{"formula": "orthorhombic Au3Ag4", "sg": "Immm, no. 71", "case": "+3.6% uniaxial strain along [010]", "xc": "HSEsol", "calculated electronic band gap [eV]": 0.0}